Calculated properties

Within GGA-PBEsol, arsenic substituting for germanium (AsGe) in ThRu2Ge2 (thorium ruthenium germanide) (I4/mmm) (1 in 10) is found to have a substitution energy of -0.26 eV.

Within vdW-DF-cx, magnesium substituting for calcium (MgCa) in Ca2SiCO6 (R32) (1 in 8) (remark: doubtful: it includes the strain energy of another functional's geometry) is found to have a substitution energy of 1.39 eV.

P substituting for C in ZnSiCS (R3m) (1 in 7) was studied in r²SCAN, where its substitution energy equals -1.58 eV.

Within r²SCAN, copper substituting for zinc (CuZn) in ZnN2H4Se (P21) (1 in 4) (remark: doubtful: the cell isn't fully relaxed) is found to have a substitution energy of 1.93 eV.

P substituting for Si in 3C-SiC (F-43m) (1 in 16) was studied in GGA-PBE (remark: doubtful: it includes the strain energy of another functional's geometry), where its substitution energy equals 1.63 eV.

Within GGA-PBE, gallium substituting for cadmium (GaCd) (next to 1 S and 3 Se) in ordered Cd0.5Zn0.5S0.5Se0.5 (P3m1) (1 in 8) is found to have a substitution energy of 0.63 eV.

Within PET-OMat-S+D3(BJ) (machine-learned potential), tantalum substituting for hafnium (TaHf) (site 2 of 2) in ordered Hf0.75Zr0.25O2 (I-42m) (1 in 12) is found to have a substitution energy of 2.43 eV.

Within LDA, tellurium substituting for phosphorus (TeP) (next to 4 In) in In2AlP3 (indium aluminum phosphide) (P3m1) (1 in 12) (remark: doubtful: it includes the strain energy of another functional's geometry) is found to have a substitution energy of 1.08 eV.

Hafnium substituting for zirconium (HfZr) in ZrTi2N3 (zirconium titanium nitride) (I4/mmm) (1 in 5) was studied in PET-MAD-S 1.6 (machine-learned potential), where its substitution energy equals -0.19 eV.

Co substituting for Si (next to 2 C) in Si3C (P-4m2) (1 in 24) was studied in r²SCAN (remark: doubtful: it includes the strain energy of another functional's geometry), where its substitution energy equals -0.45 eV.

Within GGA-PBEsol, phosphorus substituting for arsenic (PAs) in Ga4As3N (P-43m) (1 in 12) is found to have a substitution energy of -0.26 eV.

Within PBE+D3(BJ), arsenic substituting for selenium (AsSe) (site 1 of 2) in ordered In0.25Ga0.75Se0.5S0.5 (P3m1) (1 in 8) is found to have a substitution energy of 1.52 eV.

Within r²SCAN, phosphorus substituting for carbon (PC) (site 4 of 6) in NbSi5C6 (P3m1) (1 in 24) is found to have a substitution energy of 1.75 eV.

Sb substituting for Si (site 3 of 3) in Sn2GeSi5 (Cmm2) (1 in 20) was studied in r²SCAN (remark: doubtful: it includes the strain energy of another functional's geometry), where its substitution energy equals 0.72 eV.

Hf substituting for Ta in C15 TaV2 (Fd-3m) (1 in 8) was studied in GGA-PBE (remark: doubtful: it includes the strain energy of another functional's geometry), where its substitution energy equals 0.51 eV.

Within PET-OMAD-S (machine-learned potential), chlorine substituting for selenium (ClSe) (next to 3 Pt) in SnPt2Se6 (tin platinum selenide) (C2/m) (1 in 18) (remark: doubtful: it includes the strain energy of another functional's geometry) is found to have a substitution energy of 0.40 eV.

Within MACE-MPA-0 (machine-learned potential), carbon substituting for nitrogen (CN) (next to 3 Ga and 3 Y) in YScGaN3 (yttrium scandium gallium nitride) (P3m1) (under -3% of biaxial strain in the (0001) plane, 1 in 12) is found to have a substitution energy of 2.83 eV.

Within optB88-vdW, scandium substituting for hafnium (ScHf) in HfZrTiSe6 (hafnium zirconium titanium selenide) (P3m1) (1 in 4) (remark: doubtful: it includes the strain energy of another functional's geometry) is found to have a substitution energy of -0.05 eV.

Within MACE-MPA-0+D3(BJ) (machine-learned potential), V substituting for W in MoWSe4 (P-3m1) (1 in 6) is found to have a substitution energy of -0.28 eV.

Silicon substituting for aluminum (SiAl) (site 2 of 2) in Li9Al4 intermetallic (P-1) (1 in 8) was studied in GGA-PBEsol (remark: doubtful: it includes the strain energy of another functional's geometry), where its substitution energy equals -0.39 eV.

Within rev-vdW-DF2, molybdenum substituting for tungsten (MoW) (site 2 of 2) in NbW2ReS8 (niobium tungsten rhenium sulfide) (Pmm2) (1 in 4) is found to have a substitution energy of -0.23 eV.

Tungsten substituting for niobium (WNb) in Ta2NbC3 (tantalum niobium carbide) (P-3m1) (1 in 4) was studied in r²SCAN+rVV10+SOC (remark: doubtful: it includes the strain energy of another functional's geometry), where its substitution energy equals 1.91 eV.

Bismuth substituting for germanium (BiGe) in ordered Sn0.25Ge0.25Si0.5O2 (Cmmm) (1 in 4) was studied in revPBE (remark: doubtful: it includes the strain energy of another functional's geometry), where its substitution energy equals 4.12 eV.

Gallium substituting for germanium (GaGe) (site 2 of 3) in ordered Ge1.5Si1.5N4 (Pm) (1 in 6) was studied in GGA-PBEsol, where its substitution energy equals 1.21 eV.

Within LDA, Ta substituting for Nb in WNbSi4 (C2/m) (1 in 6) (remark: doubtful: it includes the strain energy of another functional's geometry) is found to have a substitution energy of 0.18 eV.

Sb substituting for Mo (site 1 of 3) in WMo3S5Se3 (Cm) (1 in 6) was studied in PET-OMat-S+D3(BJ) (machine-learned potential), where its substitution energy equals 4.96 eV.

Within GGA-PBE, zirconium substituting for tantalum (ZrTa) in ordered Ta0.25Nb0.75 (Fm-3m) (1 in 8) is found to have a substitution energy of 0.34 eV.

Zr substituting for Nb in TiNbCuAl5 (P4/mmm) (1 in 4) was studied in PET-OMat-S (machine-learned potential), where its substitution energy equals -0.15 eV.

Within RPBE, a zinc-for-boron substitution in PbB2GeO6 (R-3, #148) (1 in every 8 substituted) (remark: doubtful: it includes the strain energy of another functional's geometry) is found to have a substitution energy of 5.17 eV.

Tin substituting for gallium (SnGa) in GaAlNP (P3m1) (1 in 9) was studied in GGA-PBE (remark: doubtful: it includes the strain energy of another functional's geometry), where its substitution energy equals 1.98 eV.

Within GGA-PBEsol, mercury substituting for silver (HgAg) (next to 9 Ag, 1 Bi, 3 Sb and 1 Sr) in SrAg4SbBi (R3m) (1 in 16) is found to have a substitution energy of 0.47 eV.

Aluminum substituting for germanium (AlGe) (site 2 of 2) in ordered Hf0.5Zr0.5GeO4 (I-4) (1 in 4) was studied in SevenNet-l3i5 (machine-learned potential), where its substitution energy equals -1.57 eV.